{"compound": "germanium dangling bond with three silicon neighbors near the interface between SiO2 and relaxed Si0.75Ge0.25(001)", "system": "0.5 Å into the Si0.75Ge0.25 from interface 2, total charge 0, reaction: Ge• + H2O → Ge-OH + H", "method": "RPBE + transition-state theory with a kT/h prefactor", "remark": "one path at one site in one model; the released atom ends up bonded, not free; an end point may not be fully relaxed; not checked against measurements", "log10 kf (kf in s⁻¹, ZPE-corrected) at 125 °C": -8.0, "log10 kf (kf in s⁻¹, ZPE-corrected) at 400 °C": 0.8}
{"compound": "near-interface oxygen vacancy in a-La2O3/a-SiO2", "system": "5.9 Å into the amorphous SiO2 from interface 1, total charge 0, reaction: Si-Si + H2O → Si-OH + H-Si", "method": "HSE06 + transition-state theory with a kT/h prefactor", "remark": "one path at one site in one model; not checked against measurements", "log10 kf (kf in s⁻¹, ZPE-corrected) at 125 °C": -0.4, "log10 kf (kf in s⁻¹, ZPE-corrected) at 400 °C": 5.3, "log10 of the backward rate constant in s⁻¹, including ZPE correction, at 125 °C": -14.4, "log10 of the backward rate constant in s⁻¹, including ZPE correction, at 400 °C": -3.0}